Calculated properties

* reaction ScCp3(g) + SiH3CH3(g) → ScSi(s) + 43/14 CpH(g) + 9/14 CH4(g): r2SCAN+rVV10//rev-vdW-DF2 (remark: this method missed its lab check, putting depositions too far uphill) electronic reaction energy 1.90 eV, reaction free energy with each gas at 1 bar (200 °C) 0.73 eV, reaction free energy with each gas at 1 bar (300 °C) 0.48 eV, reaction free energy with each gas at 1 bar (400 °C) 0.23 eV
* reaction Rh(CH₂CHCH₂)(CO)₂(g) + 3 NH₃(g) → Rh(cr) + 3 HCN(g) + 2 CO(g) + 11/2 H₂(g): optB88-vdW//rev-vdW-DF2 (remark: this method missed its lab check, putting depositions too far uphill) electronic reaction energy 7.11 eV, reaction free energy with each gas at 1 bar (200 °C) 1.78 eV, reaction free energy with each gas at 1 bar (300 °C) 0.94 eV, reaction free energy with each gas at 1 bar (400 °C) 0.09 eV
* the reaction 1/2 [Cu(Me-amd)]2(g) → Cu(s) + 1/2 HMe-amd(g) + 1/2 CH3NC(CH3)NCH2(g), HMe-amd: N,N'-dimethylacetamidine, Me-amd: N,N'-dimethylacetamidinate: RPBE//rev-vdW-DF2 (remark: this method missed its lab check, putting depositions too far uphill) electronic reaction energy 0.04 eV, reaction free energy with each gas at 1 bar (200 °C) -0.48 eV, reaction free energy with each gas at 1 bar (300 °C) -0.57 eV, reaction free energy with each gas at 1 bar (400 °C) -0.67 eV
* reaction Ti(N(CH3)2)2Cl2(g) + 2 SiH3N(CH3)2(g) → TiSi2(s) + 4 CH3NCH2(g) + 4 H2(g) + 2 HCl(g): r2SCAN+rVV10//rev-vdW-DF2 (remark: this method missed its lab check, putting depositions too far uphill) electronic reaction energy 7.91 eV, reaction free energy with each gas at 1 bar (200 °C) 2.85 eV, reaction free energy with each gas at 1 bar (300 °C) 1.97 eV, reaction free energy with each gas at 1 bar (400 °C) 1.08 eV
* reaction Pt(CH3)3Cp(g) + CH3CH(CH3)OH(g) → Pt(s) + CH3C(CH3)O(g) + 4 C2H2(g) + 4 H2(g): RPBE//rev-vdW-DF2 (remark: this method missed its lab check, putting depositions too far uphill) electronic reaction energy 8.65 eV, reaction free energy with each gas at 1 bar (200 °C) 2.82 eV, reaction free energy with each gas at 1 bar (300 °C) 1.84 eV, reaction free energy with each gas at 1 bar (400 °C) 0.85 eV
* the reaction Ni(EtCp)2(g) + 37/2 O2(g) → Ni(s) + 14 CO2(g) + 9 H2O(g): RPBE//rev-vdW-DF2 (remark: this method missed its lab check, putting depositions too far uphill) electronic reaction energy -76.09 eV, reaction free energy with each gas at 1 bar (200 °C) -77.50 eV, reaction free energy with each gas at 1 bar (300 °C) -77.88 eV, reaction free energy with each gas at 1 bar (400 °C) -78.28 eV
* the reaction ZrCp2Cl2(g) + 6 SiH3Cl(g) → ZrSi2(s) + 2 CpH(g) + 4 SiCl2(g) + 8 H2(g): r2SCAN+rVV10//rev-vdW-DF2 (remark: this method missed its lab check, putting depositions too far uphill) electronic reaction energy 8.57 eV, reaction free energy with each gas at 1 bar (200 °C) 3.86 eV, reaction free energy with each gas at 1 bar (300 °C) 2.97 eV, reaction free energy with each gas at 1 bar (400 °C) 2.08 eV
* reaction Ru(acac)2(CO)2(g) + 5 O2(g) → Ru(s) + 4 CO2(g) + 8 CO(g) + 7 H2(g), acac: acetylacetonate: rev-vdW-DF2 (remark: this method missed its lab check, putting depositions too far uphill) electronic reaction energy -8.72 eV, reaction free energy with each gas at 1 bar (200 °C) -19.05 eV, reaction free energy with each gas at 1 bar (300 °C) -20.83 eV, reaction free energy with each gas at 1 bar (400 °C) -22.62 eV